Simulation summary

r2SCAN meta-GGA predicts that AgAu3Ga3 [Fmm2] (remark: doubtful: the cell and its end members may not have kept one structure) has an energy of mixing from Ag4Ga3 and Au4Ga3 in the I4mm structure of -34.37 meV/atom.
DFT-LDA predicts that the (10-11) surface of Ti6Ni7 [R-3m] (4.0 Å film) (remark: doubtful: it includes the strain energy of another functional's geometry) has a surface energy of 2.8 J/m2.